First-principles data

Task: estimate the GGA-PBE result for CGe6Mn2V8 (P-31m, No. 162).
Answer: cell length a 7.259 Å and cell length c 4.850 Å